Computed values

Calculations on hexagonal Zr-V-Mo compound Zr4V5Mo3 [No. 187] with DFT-PBEsol yield a density of 7.53 g/cm³, an energy above competing phases of 33 meV/atom and a states at Fermi level of 1.24 per eV per atom.
Calculations on rhombohedral Ni2TiSiO6 [No. 146] with r²SCAN+U yield a formation energy of -2.35 eV/atom.